Q: What does r2SCAN+rVV10 give for a configurationally random alloy of Ag0.25Cu0.75GaTe2 (space group I-42d, tetragonal)?
A: The average volume per atom is 27.7 Å³/atom.

Task: estimate the r2SCAN with HSE06 band edges result for K on Ba's site in BaSr2AlO4F (space group I4/mcm) (remark: further charges may be stable).
Answer: acceptor ionization energy (0/-) 1.09 eV and E_CBM - E(0/-) 5.03 eV

Q: What does r2SCAN with HSE06 band edges give for Ca on Dy's site in Dy2O3 (space group P-3m1)?
A: The unpaired electron count excluding 4f shells at charge +1 is 0.00, the unpaired electron count excluding 4f shells at charge 0 is 1 and the unpaired electron count excluding 4f shells at charge -1 is 0.00.

Q: What does r2SCAN with HSE06 band edges give for an O monovacancy in walstromite (BaCa2Si3O9) (atomic position 2i: 0.23, 0.6, 0.88) (remark: further charges may be stable)?
A: The N_unpaired (q = +2) is 0.00, the N_unpaired (q = 0) is 0.00 and the N_unpaired (q = -1) is 1.

Q: What does r²SCAN give for the (101) surface of Fe4AlSi3 (space group P4/mmm) (ending in half a plane of Fe over 2 Si, 2 Fe and AlSi and, on the other side, ending in half a plane of Fe over AlSi, 2 Fe and 2 Si)?
A: The surface energy averaged over both terminations is 2.89 J m-2 and the directionally averaged mean tensile surface stress f is 2.7 N/m.

Task: estimate the r²SCAN result for the (11-20) surface of Sc7BCl12 (space group R3) (ending in Cl over Cl and Cl and, on the other side, ending in Cl over Cl, Cl and Sc).
Answer: surface energy averaged over both terminations 0.20 J m-2 and directionally averaged mean tensile surface stress f 0.0 N/m

Task: estimate the HSE06 result for Cu vacancy in SrCu2GeS4 (space group P3221).
Answer: acceptor ionization energy (0/-) 0.08 eV and E_CBM - E(0/-) 2.31 eV

Q: What does r²SCAN give for tetragonal Sc5ZrZn4(100) surface (space group P4/mmm, tetragonal) (Zn (out of ZrZn4) termination above 5 Sc and, on the other side, ZrZn3 (out of ZrZn4) termination above 5 Sc)?
A: The surface energy averaged over both terminations is 1.62 J m-2 and the directionally averaged mean tensile surface stress f is 1.4 N/m.

Task: estimate the r²SCAN result for the (01-12) facet of rhombohedral Li2(BH4)(NH2) (space group R-3, rhombohedral) (H (out of HN) termination above a half layer of H, H, N (out of HN) and LiH4).
Answer: occupied surface-state energy referenced to the valence band top 0.60 eV and average surface stress (fxx + fyy)/2 (positive in tension) 0.0 N/m

Q: What does r²SCAN give for a random alloy of Cr3.75V1.25Si3 (space group I4/mcm)?
A: The average volume per atom is 12.5 Å³/atom.

Q: What does HSE06 give for hexagonal perovskite Ba5Nb4O15(01-11) surface (O termination above Ba, from the bulk band edges)?
A: The CBM depth below vacuum is 0.35 eV.

Task: estimate the HSE06 result for Li in an interstitial position in B1 KH.
Answer: E(+/0) - E_VBM 4.36 eV and donor ionization energy (+/0) 0.14 eV